First-principles data

## InAs (indium arsenide) [F-43m], in shear on (111) along [11-2], other stresses relaxed
r2SCAN results
In-As bond length (most elongated bond of this type) under a shear strain of 17.5%: 2.667 angstrom
In-As bond length (most elongated bond of this type) under a shear strain of 21%: 2.674 angstrom
In-As bond length (most elongated bond of this type) under a shear strain of 24.5%: 2.683 angstrom
In-As bond length (most elongated bond of this type) under a shear strain of 28%: 2.692 angstrom
In-As bond length (most elongated bond of this type) under a shear strain of 31.5%: 2.703 angstrom
In-As bond length (most elongated bond of this type) under a shear strain of 35%: 2.713 angstrom